| Compound | Space group | Case | Theory | Remark | Result |
|---|---|---|---|---|---|
| MgAg5Ga6 | C2/m | - | HSEsol | - | density of states within about 0.4 eV of the Fermi level 0.291 states/eV per atom |
| Pd13Rh2 | #2 | Cu_Rh, substituted fraction x = 1/4 | DFT (PBEsol) | - | density of states within about 0.4 eV of the Fermi level 1.645 states/eV per atom |
| GdAg2 | I4/mmm | - | vdW-DF2 | - | density of states within about 0.4 eV of the Fermi level 1.691 states/eV per atom; spin polarisation near the Fermi level -70.98 %; largest spin moment on one atom 6.756 μB |
| Ga3Cu4AgY2 | #21 | Sn_Ga (4-fold site), substituted fraction x = 1/9 | TM | - | density of states within about 0.4 eV of the Fermi level 0.531 states/eV per atom |
| RuPt12Pd3 | P4/mmm | Au substituting for Pt (site 4 of 5), 1 in 24 | WC | - | density of states within about 0.4 eV of the Fermi level 1.499 states/eV per atom |
| Sn2InSb3 | #139 | S_Sb (next to 1 In and 5 Sn), substituted fraction x = 1/15 | HSE06 hybrid DFT | doubtful | density of states within about 0.4 eV of the Fermi level 0.408 states/eV per atom |
| Co7Ti4Ge6 | #229 | Ni_Ti, 25% Ni doping | HISS | - | density of states within about 0.4 eV of the Fermi level 0.276 states/eV per atom |
| Hf5TiCN5 | Pm | neutral N vacancy (site 1 of 5), 24-atom cell | DFT (PBEsol) | - | density of states within about 0.4 eV of the Fermi level 0.320 states/eV per atom |
| NiCoGe | #26 | Vac_Ni[0] (next to 4 Co, 5 Ge and 4 Ni), 24-atom supercell | HISS | - | density of states within about 0.4 eV of the Fermi level 0.329 states/eV per atom |
| A15 AlMo3 | #223 | Bi_Mo, substituted fraction x = 1/24 | AM05 | - | density of states within about 0.4 eV of the Fermi level 0.551 states/eV per atom |
| TiNi5As | P4/mmm | - | r2SCAN meta-GGA | - | density of states within about 0.4 eV of the Fermi level 0.488 states/eV per atom |
| AlGa4Rh | #140 | Fe_Al, 25% Fe doping | DFT-LDA | - | density of states within about 0.4 eV of the Fermi level 0.440 states/eV per atom; spin polarisation near the Fermi level -11.97 %; net spin moment of the cell 1.998 μB; largest spin moment on one atom 1.819 μB |
| Mo2TiWS8 | #156 | Vac_S[0] (site 7 of 8), 36-atom supercell | HSEsol+SOC | - | density of states within about 0.4 eV of the Fermi level 0.105 states/eV per atom |
| Pd9NbHf2 | #123 | - | DFT (PBEsol) | - | density of states within about 0.4 eV of the Fermi level 0.747 states/eV per atom |
| Bi2FeZr6 | #157 | - | r2SCAN meta-GGA | - | density of states within about 0.4 eV of the Fermi level 0.915 states/eV per atom |
| face-centered cubic Ir | - | Ir_i[0], 27-atom supercell | r2SCAN meta-GGA | - | density of states within about 0.4 eV of the Fermi level 0.910 states/eV per atom |
| Ti3B4 | #12 | Ag_Ti (7-fold site), substituted fraction x = 1/15 | r2SCAN meta-GGA | - | density of states within about 0.4 eV of the Fermi level 0.348 states/eV per atom |
| LaAg2O4 | C2/c | neutral Ag-on-La antisite, 28-atom cell | DFT-LDA | - | density of states within about 0.4 eV of the Fermi level 0.400 states/eV per atom |
| Pt5Ba2Si | #107 | Ga_Si, substituted fraction x = 1/4 | HSE06 hybrid DFT | - | density of states within about 0.4 eV of the Fermi level 0.298 states/eV per atom |
| B2 AlPd | - | - | DFT-LDA | - | density of states within about 0.4 eV of the Fermi level 0.339 states/eV per atom |
| A15 IrMo3 | - | Sc_Ir, substituted fraction x = 1/8 | r2SCAN meta-GGA | - | density of states within about 0.4 eV of the Fermi level 0.993 states/eV per atom |
| Ba2CuO3 | Immm | - | SCAN | - | density of states within about 0.4 eV of the Fermi level 0.121 states/eV per atom |
| Zr4MgSe8 | #12 | - | r2SCAN meta-GGA | - | density of states within about 0.4 eV of the Fermi level 0.400 states/eV per atom |
| Co5La2B4 | #69 | - | MS-PBEl | - | density of states within about 0.4 eV of the Fermi level 0.427 states/eV per atom |